Task: estimate the r2SCAN result for a vacancy of N in β-Si3N4 [P63/m] (charge -3, on the N site with 3 Si at 1.73 to 1.74 Å) (remark: the vacancy's electrons may be shared out unevenly).
Answer: Bader charge of Si (one atom 1.3 Å from the defect's centre) 1.58 e, Bader charge of Si (mean over 2 atoms 1.5 Å from the defect's centre) 1.69 e, Bader charge of N (mean over 4 atoms 2.8 Å from the defect's centre) -2.29 e, Bader charge of N (mean over 3 atoms 2.9 Å from the defect's centre) -2.33 e, Bader charge of N (mean over 2 atoms 3.0 Å from the defect's centre) -2.32 e and Bader charge of Si (one atom 3.1 Å from the defect's centre) 3.07 e

Task: estimate the PBEsol on HSE06 geometries result for the Al-F pair (Al_Hf–F_i) in monoclinic HfO2 (q = -1, S = 1/2, approximately C1 symmetry) (remark: this charge is never the stable one).
Answer: net spin on all the Al atoms 0.00 electrons, net spin on all the F atoms 0.00 electrons, net spin on all the Hf atoms -0.02 electrons and net spin on all the O atoms 1.02 electrons